First-principles data

Crystal & Space group & Case & Theory & Remark & Result \\
\hline
K$_2$Si$_7$As$_6$ & C2/m & - & r²SCAN+rVV10 & - & total magnetic moment per atom 0.00 μ_B/atom \\
TiB2O5 & P21/c & - & DFT-r2SCAN & - & volume per atom 7.9 Å³ per atom \\
MnRu$_3$ & P6$_3$/mmc & - & DFT-r2SCAN & - & volume per atom 13.5 Å³ per atom \\
Ti$_9$N$_7$ & P$\bar{1}$ & - & DFT-r2SCAN & - & density 5.17 g/cm^3; decomposition energy (negative if stable) 13 meV atom⁻¹; cohesive energy of the solid 6.52 eV per atom; DOS at E$_F$ 0.46 per eV per atom \\
Cs16Li16Co7O28(SO4) & P1 & - & r²SCAN+U & - & bulk elastic modulus 39 GPa \\
HgSe & P1 & - & r²SCAN+rVV10 & with most of the surface rearranged & dominant facet family's share of the equilibrium crystal shape (ECS) area 45 % \\
Hf$_7$Pd$_{35}$Te$_{12}$ & I4/mmm & (0 0 1) surface plane & DFT-r2SCAN & - & r2SCAN E$_{ads}$(H$_2$S, molecular) -0.10 eV \\
Bi$_{12}$Se$_{19}$ & R$\bar{3}$m & - & r²SCAN+rVV10 & - & total magnetic moment per atom 0.00 μ_B/atom \\
MoSeS (molybdenum sulfoselenide) & P$\bar{6}$m2 & - & DFT-r2SCAN & - & bulk elastic modulus 38 GPa \\
Sr2TmSbO6 & P21/c & - & DFT-r2SCAN & - & ΔH$_f$ -2.99 eV per atom \\
Co4GeC13O13 & P-1 & - & DFT-HSE06 & - & calculated smallest direct band-gap energy E$_g$,dir 3.18 eV \\
Fe$_7$Pd$_6$ & Pbam & - & DFT-r2SCAN & - & density 9.73 g/cm^3; decomposition energy (negative if stable) 59 meV atom⁻¹; cohesive energy of the solid 4.45 eV per atom; DOS at E$_F$ 0.45 per eV per atom \\
Tl$_{15}$Sr$_{16}$AuBr$_{32}$Cl$_{16}$ & Cm & - & r²SCAN+rVV10 & - & density 4.86 g/cm^3; decomposition energy (negative if stable) 64 meV atom⁻¹; cohesive energy of the solid 3.66 eV per atom \\
Pd$_{15}$CuBeBi$_7$ & P1 & - & DFT-r2SCAN & - & bulk elastic modulus 109 GPa \\
ordered Cs$_{0.5}$Rb$_{0.5}$GaS$_2$ & C2/c & - & DFT-r2SCAN & - & ΔH$_f$ -1.25 eV per atom \\
ordered Hf$_{0.2}$Ti$_{0.8}$Ni$_3$ & P4/m & - & DFT-r2SCAN & - & rigidity modulus 104 GPa; elastic modulus (E) 268 GPa \\
YScGe$_2$ & Amm2 & - & r²SCAN+rVV10 & - & rigidity modulus 62 GPa; elastic modulus (E) 152 GPa \\
Ba$_3$ScNbO$_6$Br & P4/nmm & - & r²SCAN+rVV10 & - & density 5.92 g/cm^3; decomposition energy (negative if stable) 53 meV atom⁻¹; cohesive energy of the solid 6.23 eV per atom; DOS at E$_F$ 0.16 per eV per atom \\
TiMnFe2Ni4Sb4 & P-42m & - & DFT-r2SCAN & - & density 7.67 g/cm^3; decomposition energy (negative if stable) 67 meV atom⁻¹; cohesive energy of the solid 4.13 eV per atom; DOS at E$_F$ 0.05 per eV per atom \\
Zr3Si2 & P4/mbm & (211) surface & DFT-r2SCAN & - & surface energy per unit area 1.98 J/m² \\
CrB-type ThCo & - & (0 1 0) surface plane, spin polarisation off & r²SCAN+rVV10 & - & surface energy per unit area 1.21 J/m² \\
Co$_8$Ge & Pmmn & (0 0 1) surface plane & RPBE & - & RPBE-calculated hydrogen adsorption energy ΔE_H* -0.32 eV \\
Co$_2$NbAl & P6$_3$/mmc & - & DFT-r2SCAN & - & rigidity modulus 97 GPa; elastic modulus (E) 245 GPa \\
Nb3Cu2Sn2 & P4/mmm & - & DFT-r2SCAN & - & density 8.06 g/cm^3; decomposition energy (negative if stable) 212 meV atom⁻¹; cohesive energy of the solid 4.73 eV per atom; DOS at E$_F$ 0.49 per eV per atom \\
K$_6$Mo$_2$O$_9$ & Fm$\bar{3}$m & - & DFT-r2SCAN & - & bulk elastic modulus 30 GPa \\
Li$_4$Fe$_3$CrO$_8$ & Pmma & - & r²SCAN+U & - & bulk elastic modulus 139 GPa \\
LaBi$_{11}$W$_4$Te$_4$O$_{42}$ & P1 & - & r²SCAN+U & - & calculated smallest direct band-gap energy E$_g$,dir 2.18 eV \\
Tc$_3$RuO & P$\bar{3}$m1 & - & DFT-r2SCAN & - & total magnetic moment per atom 0.00 μ_B/atom \\
TaVO$_5$ & P4/n & (0 0 1) surface plane & the study of adsorption in HSE06 (starting from r²SCAN's structures) & - & adsorption energy E$_{ads}$ of OH calculated with the HSE06 hybrid functional 2.58 eV \\
Hf2Ta4Al7 & R-3m & - & DFT-r2SCAN & - & bulk elastic modulus 152 GPa \\
ScFePt$_2$ & I4/mmm & neutral vacant iron site, Fe-rich chemical potentials & DFT-r2SCAN & - & defect formation enthalpy ΔH$_f$ 0.63 eV \\
Tb7FeI12 & R-3 & - & r²SCAN+rVV10 & - & volume per atom 36.4 Å³ per atom \\